Calculated properties

- interstitial H in a stack of amorphous SiO2 between Ru(0001) electrodes with 1.1 more O per nm², 3.2 Å inside the electrode from interface 2, 10.5×10¹³ per cm²: hybrid DFT (HSE06) (remark: one site in one model; run without spin; only its sign was checked against measurements) shift of the electron barrier (positive if the effective work function rises) 0.00 eV
- substitutional N on the O site in the W(001)/orthorhombic Hf0.5Zr0.5O2/W(001) stack, 1.9 Å from the outermost atomic plane of the electrode at interface 1, coordinated by 2 Hf and 1 W, 7.5×10¹³ cm⁻²: DFT-PBEsol (remark: one site in one model; the oxide holds a little charge at the Fermi level; only its sign was checked against measurements) shift of the electron barrier (positive if the effective work function rises) 0.06 eV
- Ti vacancy in a stack of monoclinic HfO2(001) between Ti3AlC(001) electrodes, 7.5×10¹³ cm⁻² in the electrode's outermost atomic plane at interface 1, on a site with bonds to 4 Al, 1 C and 1 O: DFT-PBEsol (remark: one site in one model; includes another atom's leaving its site; another form of the defect shifts it differently; the oxide holds a little charge at the Fermi level; only its sign was checked against measurements) shift of the electron barrier (positive if the effective work function rises) 0.01 eV
- Al_Zr in the TiN(001)/m-ZrO2(010)/TiN(001) stack, 2.4 Å from the outermost atomic plane of the electrode at interface 1, coordinated by 1 N and 6 O, 9.2×10¹³ cm⁻²: hybrid DFT (HSE06) (remark: one site in one model; only its sign was checked against measurements) shift of the electron barrier (positive if the effective work function rises) 0.15 eV
- Si on Hf's site in a stack of monoclinic HfO2(010) between TiN(001) electrodes with 7.5 more O per nm², 3.4 Å from the electrode's outer plane at interface 1, in the monoclinic HfO2, at a site bonded to 7 O, 9.4×10¹³ per cm²: hybrid DFT (HSE06) (remark: one site in one model; the defect moves or rebonds away from this site; includes a wider rearrangement of the stack; another form of the defect shifts it differently; only its sign was checked against measurements) shift of the electron barrier (positive if the effective work function rises) -0.13 eV
- interstitial oxygen in a stack of amorphous HfO2 sandwiched between W(110) electrodes, separation of 2.2 Å from the electrode's top atomic plane facing interface 2, areal concentration 8.8×10¹³ cm⁻²: LAK (remark: one site in one model; includes another atom's leaving its site; includes a wider rearrangement of the stack; another form of the defect shifts it differently; only its sign was checked against measurements) shift of the electron barrier (positive if the effective work function rises) 0.13 eV
- Si_Al in the TiN(001)/a-Al2O3/TiN(001) stack with 5.2 excess O per nm², 2.2 Å from the outermost atomic plane of the electrode at interface 1, coordinated by 1 N and 5 O, 8.6×10¹³ cm⁻²: hybrid DFT (HSE06) (remark: one site in one model; only its sign was checked against measurements) shift of the electron barrier (positive if the effective work function rises) -0.18 eV
- an O vacancy in a stack of amorphous Ta2O5 between TiN(001) electrodes with 5.2 more O per nm², 1.9 Å from the electrode's outer plane at interface 2, at a site bonded to 1 Ta + 1 Ti, 8.6×10¹³ per cm²: DFT-PBEsol (remark: one site in one model; only metastable here; only its sign was checked against measurements) shift of the electron barrier (positive if the effective work function rises) -0.20 eV
- an O vacancy in a stack of amorphous SiO2 between Pt(111) electrodes, 1.5 Å from the electrode's outer plane at interface 1, at a site bonded to 2 Pt + 1 Si, 9.9×10¹³ per cm²: DFT-PBEsol (remark: one site in one model; includes a wider rearrangement of the stack; only its sign was checked against measurements) shift of the electron barrier (positive if the effective work function rises) 0.08 eV
- interstitial O in a stack of amorphous Al2O3 between W(110) electrodes with 6.2 more O per nm², 1.3 Å from the electrode's outer plane at interface 2, 8.8×10¹³ per cm²: hybrid DFT (HSE06) (remark: one site in one model; only its sign was checked against measurements) shift of the electron barrier (positive if the effective work function rises) 0.07 eV
- interstitial Cl in a stack of amorphous Al2O3 between Mo(110) electrodes with 6.2 more O per nm², 2.2 Å from the electrode's outer plane at interface 1, 8.9×10¹³ per cm²: DFT (r2SCAN) (remark: one site in one model; includes another atom's leaving its site; another form of the defect shifts it differently; only its sign was checked against measurements) shift of the electron barrier (positive if the effective work function rises) 0.37 eV
- C-for-O substitution in the amorphous HfO2 layer of an Ru(0001)-electrode stack, 1.3 Å from the outermost atomic plane of the electrode at interface 1, coordinated by 3 Hf and 1 Ru, 10.5×10¹³ cm⁻²: hybrid DFT (HSE06) (remark: one site in one model; the defect moves or rebonds away from this site; includes another atom's leaving its site; includes a wider rearrangement of the stack; run without spin; only its sign was checked against measurements) shift of the electron barrier (positive if the effective work function rises) 0.13 eV
- V_O in an m-HfO2(010) stack with Mo(110) electrodes on both sides and 5.6 excess O/nm², 1.9 Å from the outermost atomic plane of the electrode at interface 1, coordinated by 2 Hf and 1 Mo, 9.4×10¹³ cm⁻²: DFT-PBEsol (remark: one site in one model; only its sign was checked against measurements) shift of the electron barrier (positive if the effective work function rises) -0.06 eV
- extra H atom at an interstitial site in a stack of monoclinic HfO2(001) between TaN(001) electrodes, N = 7.5×10¹³ cm⁻², inside the electrode at 3.3 Å from interface 1: DFT-PBEsol (remark: one site in one model; includes a wider rearrangement of the stack; only its sign was checked against measurements) shift of the electron barrier (positive if the effective work function rises) 0.00 eV
- TiN(111)/orthorhombic Hf0.5Zr0.5O2/TiN(111) heterostructure with one O atom replaced by Cl, 1.6 Å from the outermost atomic plane of the electrode at interface 1, coordinated by 3 Ti and 1 Zr, 6.3×10¹³ cm⁻²: hybrid DFT (HSE06) (remark: one site in one model; the defect moves or rebonds away from this site; the oxide holds a little charge at the Fermi level; run without spin; only its sign was checked against measurements) shift of the electron barrier (positive if the effective work function rises) -0.02 eV
- F-for-O substitution in the amorphous HfO2 layer of an Pt(111)-electrode stack, 2.7 Å from the outermost atomic plane of the electrode at interface 1, coordinated by 2 Hf and 1 Pt, 9.9×10¹³ cm⁻²: LAK (remark: one site in one model; run without spin; only its sign was checked against measurements) shift of the electron barrier (positive if the effective work function rises) -0.02 eV
- Al_Hf in the TaC(001)/m-HfO2(001)/TaC(001) stack, 2.2 Å from the outermost atomic plane of the electrode at interface 1, coordinated by 1 C and 5 O, 7.5×10¹³ cm⁻²: DFT (r2SCAN) (remark: one site in one model; only its sign was checked against measurements) shift of the electron barrier (positive if the effective work function rises) 0.14 eV
- H interstitial in a stack of amorphous SiO2 between two TaN(001) electrodes with 4.0 more O per nm², separation of 1.6 Å from the electrode's top atomic plane facing interface 1, areal concentration 8.0×10¹³ cm⁻²: DFT-PBEsol (remark: one site in one model; only its sign was checked against measurements) shift of the electron barrier (positive if the effective work function rises) 0.22 eV
- interstitial hydrogen in a stack of amorphous Al2O3 sandwiched between Ru(0001) electrodes, N = 10.5×10¹³ cm⁻², inside the electrode at 3.1 Å from interface 1: LAK (remark: one site in one model; only its sign was checked against measurements) shift of the electron barrier (positive if the effective work function rises) 0.01 eV
- H replacing O in the TiN(001) / a-SiO2 / TiN(001) stack with 1.7 O atoms per nm² in excess, 2.0 Å from the outermost atomic plane of the electrode at interface 1, coordinated by 2 Si and 1 Ti, 8.6×10¹³ cm⁻²: hybrid DFT (HSE06) (remark: one site in one model; another form of the defect shifts it differently; only its sign was checked against measurements) shift of the electron barrier (positive if the effective work function rises) 0.15 eV
- W on Si's site in a stack of amorphous SiO2 between W(110) electrodes with 1.8 more O per nm², at interface 1, 2.2 Å from the electrode's outer plane, bonded to 4 O, 8.8×10¹³ per cm²: hybrid DFT (HSE06) (remark: one site in one model; the defect moves or rebonds away from this site; includes another atom's leaving its site; includes a wider rearrangement of the stack; another form of the defect shifts it differently; only its sign was checked against measurements) shift of the electron barrier (positive if the effective work function rises) 0.32 eV